Calculated properties

According to r2SCAN + SOC, Ag<sub>3</sub>InAl<sub>2</sub>Se<sub>6</sub> (silver indium aluminum selenide) (I-4) (remark: The undoped crystal's own electrons and holes change the coefficient by 10 μV/K or more up to 10¹⁸ per cm³ at 900 K, and the second set's often at heavier doping and lower temperature too. Those values hang on the gap, and on giving electrons and holes the same relaxation time. r2SCAN usually makes a gap too narrow. HSE06 gives these bands a gap of 1.75 eV) has an intrinsic electrical conductivity in the a direction divided by the relaxation time at 600 K of 3.3e-05 ×10¹⁸ per Ω m s and a conductivity-to-relaxation-time ratio (undoped, c direction, 600 K) of 3.4e-05 ×10¹⁸ per Ω m s.
According to r2SCAN + SOC, SSe<sub>3</sub>W<sub>2</sub> (P-6m2) (remark: The undoped crystal's own electrons and holes change the coefficient by 10 μV/K or more up to 10¹⁸ per cm³ at 600 K and up to 10¹⁹ at 900 K, and the second set's often at heavier doping and lower temperature too. Those values, of which some even have their sign reversed, hang on the gap, and on giving electrons and holes the same relaxation time. r2SCAN usually makes a gap too narrow. HSE06 gives these bands a gap of 0.77 eV) has a conductivity-to-relaxation-time ratio (undoped, c direction, 300 K) of 7.7e-06 ×10¹⁸ per Ω m s, a conductivity-to-relaxation-time ratio (undoped, c direction, 600 K) of 0.0028 ×10¹⁸ per Ω m s and a conductivity-to-relaxation-time ratio (undoped, c direction, 900 K) of 0.027 ×10¹⁸ per Ω m s.
At the r2SCAN + SOC level, SrIn<sub>2</sub>N<sub>2</sub> (strontium indium nitride) (P6<sub>3</sub>/mmc) (remark: The undoped crystal's own electrons and holes change the coefficient by 10 μV/K or more up to 10¹⁹ per cm³ at 900 K, and the second set's often at heavier doping and lower temperature too. Those values hang on the gap, and on giving electrons and holes the same relaxation time. r2SCAN usually makes a gap too narrow. HSE06 gives these bands a gap of 1.12 eV) shows a 300 K conductivity-to-relaxation-time ratio (undoped) of 1e-05 ×10¹⁸ per Ω m s.
At the r2SCAN + SOC level, Sr<sub>2</sub>Mg<sub>2</sub>As<sub>3</sub> (strontium magnesium arsenide) (C2/m) (remark: The undoped crystal's own electrons and holes change the coefficient by 10 μV/K or more up to 10¹⁸ per cm³ at 600 K and up to 10¹⁹ at 900 K, and the second set's often at heavier doping and lower temperature too. Those values hang on the gap, and on giving electrons and holes the same relaxation time. r2SCAN usually makes a gap too narrow. HSE06 gives these bands a gap of 1.00 eV) shows a largest principal value of the undoped σ/τ tensor at 300 K of 6.9e-06 ×10¹⁸ per Ω m s and a second-highest principal conductivity over scattering time at 300 K without doping of 3.4e-06 ×10¹⁸ per Ω m s.
At the r2SCAN + SOC level, K<sub>5</sub>AuP<sub>2</sub> (potassium gold phosphide) (P6<sub>3</sub>/mmc) (remark: The undoped crystal's own electrons and holes change the coefficient by 10 μV/K or more up to 10¹⁸ per cm³ at 600 K and up to 10¹⁹ at 900 K, and the second set's often at heavier doping and lower temperature too. Those values, of which some even have their sign reversed, hang on the gap, and on giving electrons and holes the same relaxation time. r2SCAN usually makes a gap too narrow. HSE06 gives these bands a gap of 1.23 eV) shows an intrinsic electrical conductivity in the a direction divided by the relaxation time at 600 K of 0.0020 ×10¹⁸ per Ω m s, an intrinsic electrical conductivity in the a direction divided by the relaxation time at 900 K of 0.054 ×10¹⁸ per Ω m s, a conductivity-to-relaxation-time ratio (undoped, c direction, 600 K) of 0.0032 ×10¹⁸ per Ω m s and a conductivity-to-relaxation-time ratio (undoped, c direction, 900 K) of 0.094 ×10¹⁸ per Ω m s.
According to r2SCAN + SOC, Ba5Bi2O2 (P4/mmm) (remark: The undoped crystal's own electrons and holes change the coefficient by 10 μV/K or more up to 10¹⁸ per cm³ at 300 K, up to 10¹⁹ at 600 K and up to 10¹⁹ at 900 K, and the second set's often at heavier doping and lower temperature too. Those values hang on the gap, and on giving electrons and holes the same relaxation time. r2SCAN usually makes a gap too narrow. HSE06 gives these bands a gap of 0.16 eV) has an intrinsic electrical conductivity in the a direction divided by the relaxation time at 600 K of 1.0 ×10¹⁸ per Ω m s.
According to HSE06 + SOC, BiGaS3 (Ama2) has an intrinsic electrical conductivity in the a direction divided by the relaxation time at 900 K of 5.6e-05 ×10¹⁸ per Ω m s, an undoped electrical conductivity over relaxation time along the b axis at 900 K of 3.7e-05 ×10¹⁸ per Ω m s and a conductivity-to-relaxation-time ratio (undoped, c direction, 900 K) of 1.8e-05 ×10¹⁸ per Ω m s.
According to r2SCAN + SOC, CdZn<sub>4</sub>Te<sub>5</sub> (cadmium zinc telluride) (P3m1) has an intrinsic electrical conductivity in the a direction divided by the relaxation time at 600 K of 2.5e-05 ×10¹⁸ per Ω m s, a conductivity-to-relaxation-time ratio (undoped, c direction, 600 K) of 1.5e-05 ×10¹⁸ per Ω m s and a conductivity-to-relaxation-time ratio (undoped, c direction, 900 K) of 0.00089 ×10¹⁸ per Ω m s.
At the HSE06 + SOC level, Ca3BN3 (P4/mmm) shows a 600 K conductivity-to-relaxation-time ratio (undoped) of 1.9e-05 ×10¹⁸ per Ω m s.
According to HSE06 + SOC, B6C (R-3m) has a 300 K conductivity-to-relaxation-time ratio (undoped) of 0.48 ×10¹⁸ per Ω m s, a 600 K conductivity-to-relaxation-time ratio (undoped) of 4.2 ×10¹⁸ per Ω m s and a 900 K conductivity-to-relaxation-time ratio (undoped) of 9.9 ×10¹⁸ per Ω m s.
According to r2SCAN + SOC, Ge<sub>7</sub>Si<sub>25</sub> (P1) (remark: The undoped crystal's own electrons and holes change the coefficient by 10 μV/K or more up to 10¹⁸ per cm³ at 600 K and up to 10¹⁹ at 900 K, and the second set's often at heavier doping and lower temperature too. Those values hang on the gap, and on giving electrons and holes the same relaxation time. r2SCAN usually makes a gap too narrow. HSE06 gives these bands a gap of 1.03 eV) has a σ<sub>3</sub>/τ (undoped, 300 K) of 3.7e-06 ×10¹⁸ per Ω m s and a σ<sub>3</sub>/τ (undoped, 900 K) of 0.18 ×10¹⁸ per Ω m s.
At the HSE06 + SOC level, C<sub>3</sub>Ca<sub>3</sub>Se (P-6m2) shows an intrinsic electrical conductivity in the a direction divided by the relaxation time at 900 K of 6.7e-05 ×10¹⁸ per Ω m s and a conductivity-to-relaxation-time ratio (undoped, c direction, 900 K) of 0.00012 ×10¹⁸ per Ω m s.
According to r2SCAN + SOC, BK<sub>2</sub>NaP<sub>2</sub> (C2/m) has a largest principal value of the undoped σ/τ tensor at 900 K of 2.8e-05 ×10¹⁸ per Ω m s, a second-highest principal conductivity over scattering time at 900 K without doping of 1.5e-05 ×10¹⁸ per Ω m s and a σ<sub>3</sub>/τ (undoped, 900 K) of 4.9e-06 ×10¹⁸ per Ω m s.
According to r2SCAN + SOC, Ag2ZnIn2S5 (Cm) (remark: The undoped crystal's own electrons and holes change the coefficient by 10 μV/K or more up to 10¹⁸ per cm³ at 600 K and up to 10¹⁹ at 900 K, and the second set's often at heavier doping and lower temperature too. Those values, of which some even have their sign reversed, hang on the gap, and on giving electrons and holes the same relaxation time. r2SCAN usually makes a gap too narrow. HSE06 gives these bands a gap of 1.25 eV) has a largest principal value of the undoped σ/τ tensor at 300 K of 2.4e-05 ×10¹⁸ per Ω m s, a second-highest principal conductivity over scattering time at 300 K without doping of 1.6e-05 ×10¹⁸ per Ω m s and a σ<sub>3</sub>/τ (undoped, 300 K) of 1.5e-05 ×10¹⁸ per Ω m s.
According to HSE06 + SOC, GeSnTe<sub>2</sub> (Pnma) has a conductivity-to-relaxation-time ratio (undoped, c direction, 300 K) of 0.00051 ×10¹⁸ per Ω m s, a conductivity-to-relaxation-time ratio (undoped, c direction, 600 K) of 0.13 ×10¹⁸ per Ω m s and a conductivity-to-relaxation-time ratio (undoped, c direction, 900 K) of 1.0 ×10¹⁸ per Ω m s.
According to r2SCAN + SOC, BaCa<sub>2</sub>Sb<sub>2</sub> (barium calcium antimonide) (P-3m1) (remark: The undoped crystal's own electrons and holes change the coefficient by 10 μV/K or more up to 10¹⁸ per cm³ at 900 K, and the second set's often at heavier doping and lower temperature too. Those values hang on the gap, and on giving electrons and holes the same relaxation time. r2SCAN usually makes a gap too narrow. HSE06 gives these bands a gap of 1.62 eV) has an intrinsic electrical conductivity in the a direction divided by the relaxation time at 600 K of 1e-05 ×10¹⁸ per Ω m s and a conductivity-to-relaxation-time ratio (undoped, c direction, 600 K) of 8e-06 ×10¹⁸ per Ω m s.